First-principles data

Crystal & Case & Functional & Remark & Energy of the heaped or upright form less the flat-lying form [eV] \\
\hline
3-atom Mo cluster on TiN(111), with a full layer of O in the places of the next N, and H on one O in three & unreacted with the surface & r2SCAN+rVV10 & this method missed its lab check; rests on an intact structure that is metastable against reacting with the surface; an idealized termination; the flat form isn't level & -0.01 \\